With PBEsol, we obtain for Ru diffusion along the Σ5 (310)[001] symmetric tilt grain boundary in fcc Ir (remark: the same calculation in r2SCAN missed its lab check) a total activation energy for diffusion along [001] of 2.41 eV and a total activation energy for diffusion along [13̄0] of 2.41 eV. With r²SCAN, we obtain for Ru diffusion along the coincidence interface of Rh(111) with Si-terminated 3C-SiC(111) (matched at 4:3 surface cells, rotated by 30°, SiC strained by 0.7% and 0.7%) (remark: this method missed its lab check; an idealized interface) a total activation energy for diffusion along [1̄01] of 3.48 eV and a total activation energy for diffusion along [12̄1] of 3.48 eV. Calculations on Ag diffusion along the coincidence interface of Cu(111) with bcc Ta(110) (commensurate 14:10 supercell, rotated 10.2°, with Ta strained 3.1%/-2.7%) with RPBE (remark: the same calculation in r2SCAN missed its lab check; an idealized interface) yield a total activation energy for diffusion along [1̄01] of 1.36 eV, a total activation energy for diffusion along [12̄1] of 1.36 eV, an activation energy difference relative to bulk diffusion, along the easiest direction of -0.20 eV and an activation energy of the triple product sδD_gb minus that of bulk diffusion (easiest direction) of -0.40 eV. With PBEsol, we obtain for Ge diffusing along a symmetric Σ5 (310)[001] tilt boundary in BCC molybdenum (remark: the same calculation in r2SCAN missed its lab check) a total activation energy for diffusion along [001] of 2.18 eV, a total activation energy for diffusion along [13̄0] of 2.18 eV, an activation energy difference relative to bulk diffusion, along the easiest direction of -1.86 eV and an activation energy of the triple product sδD_gb minus that of bulk diffusion (easiest direction) of -2.40 eV. Calculations on transgranular (lattice) diffusion of Mn in fcc Rh with PBEsol (remark: the same calculation in r2SCAN missed its lab check) yield a total activation energy for diffusion of 3.91 eV. Calculations on Ti diffusion along the coincidence interface of Ir(111) with Si-terminated 3C-SiC(111) (4:3 surface unit cells, twist angle 30°, in-plane strain in SiC of 1.9% and 1.9%) with RPBE (remark: the same calculation in r2SCAN missed its lab check; an idealized interface) yield a total activation energy for diffusion along [1̄01] of 3.81 eV, a total activation energy for diffusion along [12̄1] of 3.81 eV, an activation energy difference relative to bulk diffusion, along the easiest direction of -0.34 eV and an activation energy of the triple product sδD_gb minus that of bulk diffusion (easiest direction) of -0.52 eV. Calculations on grain-boundary diffusion of Al along the (101̄3)[12̄10] symmetric tilt boundary of hcp Ru with PBEsol (remark: the same calculation in r2SCAN missed its lab check) yield a total activation energy for diffusion along [12̄10] of 3.24 eV, a total activation energy for diffusion along [303̄2̄] of 4.98 eV, an activation energy difference relative to bulk diffusion, along the easiest direction of -1.80 eV and an activation energy of the triple product sδD_gb minus that of bulk diffusion (easiest direction) of -2.36 eV. With RPBE, we obtain for Ti diffusion along the coincidence interface of Rh(111) with Ti-terminated TiN(111) (16:13 surface unit cells, twist angle 13.9°, in-plane strain in TiN of -0.4% and -0.4%) (remark: the same calculation in r2SCAN missed its lab check; an idealized interface; metastable, as the host can rebuild around the defect) a total activation energy for diffusion along [1̄01] of 3.07 eV, a total activation energy for diffusion along [12̄1] of 3.07 eV, an activation energy difference relative to bulk diffusion, along the easiest direction of -0.39 eV and an activation energy of the triple product sδD_gb minus that of bulk diffusion (easiest direction) of -0.26 eV.